formula, space group, system, method, remark, result
(100) ordered PtGe0.5Si0.5 surface, No. 31, 7.3 Å thick layer, GGA-PBE, -, calculated bandgap energy 0.0 eV
Co3NiSi4, No. 4, -, GGA-PBE, -, formation energy -0.5 eV/atom
ordered InSe0.5S0.5, No. 164, -, HSE06@PBE, -, calculated smallest direct gap 1.237 eV
NbSnS4, No. 164, "Sb(S) (next to 3 Nb), Sb doping level: 6.25%", DFT-LDA, -, density of states within about 0.4 eV of the Fermi energy 0.318 states/eV per atom
(100) CoNiCu surface, No. 44, 3.7 Å thick layer, GGA-PBEsol, -, density of states within about 0.2 eV of the Fermi energy 1.328 states/eV per atom; spin polarisation in the vicinity of the Fermi level -75.54 %; maximum local spin moment 1.903 μ_B
RhPt2, No. 164, "Pd(Rh), +1.5% biaxial strain in the (0001) plane (cubic {111}), 25% Pd substitution", GGA-PBEsol, -, density of states within about 0.4 eV of the Fermi energy 1.658 states/eV per atom
(100) PdNi5 surface, No. 12, 11.3 Å thick layer, GGA-PBEsol, -, electron work function 4.7 eV
(100) WMo2 surface, No. 69, 7.8 Å thick layer, GGA-PBE, doubtful: it includes the strain energy of another functional's geometry, specific surface energy 3.5 J m⁻²